Task: estimate the PW91 result for a (001) thin film of tungsten disilicide (~12 Å thick, outermost Si replaced by As).
Answer: density of states within about 0.2 eV of the Fermi level 0.722 states/eV per atom

Experiment gives SnS2 (P-3m1) an ionisation energy of 6.54 eV.
Task: estimate the MS2 result for the (110) surface of SnS2 (space group I-42d) (11.7 Å film).
Answer: ionization energy 6.74 eV

Task: estimate the HSE result for Se substituting for Cl (next to 2 Li and 4 Na) in Na4Li2MnCl8 (space group I4/mmm) (1 in 16).
Answer: calculated widest gap near the Fermi level 4.674 eV, calculated gap between filled and empty levels 0.000 eV, net spin moment of the cell 11 μB and largest spin moment on one atom 4.467 μB

Q: What does GGA-PBEsol give for neutral V_{Si} (site 2 of 7) in monoclinic Ge5Si7 (space group No. 8) (36-atom host supercell)?
A: The mean outward shift of the defect site's first shell of neighbours is -0.236 Å and the largest shift of a host atom is 0.275 Å.

Q: What does MACE-MPA-0+D3(BJ) (machine-learned potential) give for orthorhombic AlGaP2 (space group No. 31)?
A: The energy of formation is -0.49 eV/atom.

Task: estimate the r²SCAN result for the (100) surface of orthorhombic O4SiSn (space group No. 31) (8.9 Å thick layer).
Answer: mean distance to the nearest neighbour 1.804 Å, distance between the film's outermost nuclei 8.194 Å and shortest distance between two atoms 1.633 Å

Task: estimate the GGA-PBEsol result for a neutral Ti vacancy in tetragonal SrTiO3 (space group I4/mcm) (40-atom cell).
Answer: mean outward shift of the defect site's first shell of neighbours 0.092 Å and largest shift of a host atom 0.169 Å

Q: What does r²SCAN give for WSiC2 (space group R3m)?
A: The density of states within about 0.2 eV of the Fermi level is 0.389 states/eV per atom and the mean Fermi velocity is 3.419 10⁵ m/s.

Task: estimate the LDA result for B4 magnesium sulfide (biaxially strained by +1.6% in the (0001) plane).
Answer: calculated widest gap near the Fermi level 2.825 eV and calculated gap between filled and empty levels 2.825 eV

In the lab, In2O3 (Ia-3) shows an ionisation energy of 8.15 eV.
Task: estimate the revPBE result for the (0001) surface of corundum-type In2O3 (space group R-3c) (9.8 Å film).
Answer: ionization energy 6.11 eV

Q: What does GGA-PBEsol give for neutral V_{Ga} in trigonal As5GaIn5Sb (space group No. 156) (48-atom host supercell)?
A: The mean outward shift of the defect site's first shell of neighbours is -0.147 Å and the largest shift of a host atom is 0.686 Å.

Q: What does r²SCAN give for a nanosheet of BrClGaNiS2?
A: The energy of formation is -0.69 eV/atom.

Q: What does r²SCAN+D4 give for CsCl-type cesium auride (space group No. 221)?
A: The calculated smallest direct gap is 2.046 eV.

Q: What does PET-OMat-S+D3(BJ) (machine-learned potential) give for a neutral Te vacancy (next to 2 Bi and 1 Sb) in a sheet of BiSbTe3 (20-atom cell, from the pure elements)?
A: The defect formation energy is 1.36 eV.

In the lab, BaSe (Fm-3m) shows a formation enthalpy of -89 kcal/mol (298.15 K).
Task: estimate the GGA-PBEsol result for rock salt barium selenide.
Answer: energy of formation -2.03 eV/atom

Measurements on Mg0.5Zn0.5O (alloy) find a band gap of 4.5 eV (film, metastable solid solution).
Task: estimate the GGA-PBEsol result for the (010) surface of orthorhombic MgO2Zn (space group No. 26) (16.8 Å thick layer).
Answer: calculated band gap 1.66 eV

Task: estimate the HSE06@PBE result for a nanosheet of monoclinic indium(III) bromide (space group No. 12) (1L).
Answer: electron affinity 3.94 eV

Task: estimate the r²SCAN result for neutral V_{Cd} in tetragonal As3Cd2Na5 (space group No. 139) (30-atom host supercell).
Answer: mean outward shift of the defect site's first shell of neighbours 0.127 Å and largest shift of a host atom 0.509 Å

Task: estimate the PW91 result for the (110) surface of ferrite (iron) (6.0 Å thick layer).
Answer: net moment 2.52 μB/atom

Task: estimate the GGA-PBE result for Ge substituting for Ga in Sc3GaN4 (space group R-3m) (1 in 4).
Answer: lattice constant a 3.156 Å, lattice constant c 30.70 Å, mean distance from the doped site to its 6 nearest neighbours 2.124 Å and change in volume per atom -0.471 %

Task: estimate the GGA-PBE result for thortveitite-type manganese pyrophosphate (space group No. 12).
Answer: largest spin moment on one atom 4.169 μB

Q: What does GGA-PBE give for neutral V_{Sb} (site 3 of 3) in tetragonal Al2GaIn3Sb6 (space group No. 115) (relative to the pure elements, supercell of 24 atoms)?
A: The defect formation energy is 2.49 eV.

Q: What does HSE give for cubic GeNi4O8Si (space group No. 216) (remark: doubtful)?
A: The calculated band gap is 4.20 eV.

Q: What does GGA-PBE give for orthorhombic Ag11CuSn4 (space group No. 25)?
A: The density of states within about 0.4 eV of the Fermi level is 0.256 states/eV per atom.

Task: estimate the RPBE result for a neutral Mo vacancy in TiMoC2 (space group R-3m) (28-atom cell, from the pure elements) (remark: doubtful: it includes the strain energy of another functional's geometry).
Answer: defect formation energy 3.94 eV

Task: estimate the GGA-PBEsol result for the (010) surface of monoclinic Ge2Na6Zn (space group No. 12) (5.2 Å thick layer).
Answer: density of states within about 0.2 eV of the Fermi level 0.272 states/eV per atom

Q: What does GGA-PBE give for Bi_{Sn} in tetragonal Ag2PbSe4Sn (space group No. 82) (substituted fraction x = 1/4) (remark: doubtful: it includes the strain energy of another functional's geometry)?
A: The substitution energy is 0.81 eV.

Task: estimate the rSCAN result for trigonal AlGa2In3N6 (space group No. 157).
Answer: hole mass (harmonic mean over directions) 0.358 m_e

In the lab, CuGaSe2 (I-42d) shows a Debye temperature of 262 K (extrapolated to 0 K).
Q: What does PET-MAD-S 1.6 (machine-learned potential) give for CuAu-ordered copper gallium diselenide?
A: The elastic constant C44 is 39.94 GPa, the Poisson's ratio (Hill average) is 0.308, the longitudinal speed of sound in a polycrystal is 4.316 km/s, the transverse speed of sound in a polycrystal is 2.273 km/s and the elastic Debye temperature is 270.6 K.

Q: What does r²SCAN give for a nanosheet of MoSSe?
A: The lattice constant a is 3.251 Å, the lattice constant b is 5.625 Å and the height between the outermost atoms is 3.345 Å.

Q: What does GGA-PBE give for the (110) surface of PbSnTe2 (space group P4/mmm) (13.0 Å film)?
A: The mean distance to the nearest neighbour is 3.076 Å, the distance between the film's outermost nuclei is 9.961 Å and the shortest distance between two atoms is 3.018 Å.

Task: estimate the HSE result for the (100) surface of tetragonal Al2As3Ga (space group No. 119) (8.0 Å thick layer).
Answer: ionization energy 5.70 eV